Calculated properties

Crystal & Space group & System & Method & E$_{g}$ used (HSE06+SOC) [eV] \\
\hline
wurtzite GaSb & P63mc & temperature: 900, bands: hse06, carriers: electrons, doping: 19 & r2SCAN's bands fitted to HSE06's (with spin-orbit coupling) & 0.48 \\
SiTe$_{4}$Tl$_{2}$Zn & I$\bar{4}$2m & temperature: 600, bands: hse06, carriers: electrons, doping: 19 & r2SCAN's bands fitted to HSE06's (with spin-orbit coupling) & 0.66 \\
BaBeSe$_{4}$Si & Ama2 & temperature: 300, bands: hse06, carriers: holes, doping: 19 & r2SCAN's bands fitted to HSE06's (with spin-orbit coupling) & 2.91 \\
WMoTe4 & Pmma & temperature: 600, bands: hse06, carriers: holes, doping: 19 & r2SCAN's bands fitted to HSE06's (with spin-orbit coupling) & 1.14 \\
AcP & Fm$\bar{3}$m & temperature: 300, bands: hse06, carriers: electrons, doping: 19 & r2SCAN's bands fitted to HSE06's (with spin-orbit coupling) & 0.48 \\
Bi$_{3}$Li$_{5}$MgSr & R3m & temperature: 600, bands: hse06, carriers: electrons, doping: 19 & r2SCAN's bands fitted to HSE06's (with spin-orbit coupling) & 0.32 \\
Ag$_{2}$AlBTe$_{4}$ & I$\bar{4}$ & temperature: 900, bands: hse06, carriers: electrons, doping: 19 & r2SCAN's bands fitted to HSE06's (with spin-orbit coupling) & 1.86 \\
Br$_{4}$OW & I4 & temperature: 600, bands: hse06, carriers: holes, doping: 19 & r2SCAN's bands fitted to HSE06's (with spin-orbit coupling) & 1.77 \\
As$_{2}$Cd & I4$_{1}$22 & temperature: 900, bands: hse06, carriers: electrons, doping: 19 & r2SCAN's bands fitted to HSE06's (with spin-orbit coupling) & 0.93 \\
SSi & Cmc2$_{1}$ & - & r2SCAN's bands fitted to HSE06's (with spin-orbit coupling) & 0.83 \\
AgBiSe$_{2}$ & Fd$\bar{3}$m & temperature: 600, bands: hse06, carriers: electrons, doping: 19 & r2SCAN's bands fitted to HSE06's (with spin-orbit coupling) & 0.65 \\
ordered Mg$_{0.5}$Cd$_{0.5}$Sb & P2$_{1}$2$_{1}$2$_{1}$ & temperature: 900, bands: hse06, carriers: holes, doping: 19 & r2SCAN's bands fitted to HSE06's (with spin-orbit coupling) & 0.78 \\
HgS & C2/c & temperature: 600, bands: hse06, carriers: electrons, doping: 19 & r2SCAN's bands fitted to HSE06's (with spin-orbit coupling) & 2.57 \\
stannite-type Cu$_{2}$SiTe$_{4}$Zn & - & temperature: 900, bands: hse06, carriers: electrons, doping: 19 & r2SCAN's bands fitted to HSE06's (with spin-orbit coupling) & 0.83 \\
CuHfSe$_{3}$Tl & Cmcm & temperature: 600, bands: hse06, carriers: electrons, doping: 19 & r2SCAN's bands fitted to HSE06's (with spin-orbit coupling) & 1.19 \\
AlGeO2N & Cc & temperature: 300, bands: hse06, carriers: electrons, doping: 19 & r2SCAN's bands fitted to HSE06's (with spin-orbit coupling) & 4.79 \\